First-principles data

Compound	Symmetry	System	Functional	Calculated minimum direct band gap [eV]
SOBr$_{2}$	P2$_{1}$/c	1 GPa	mBEEF	2.815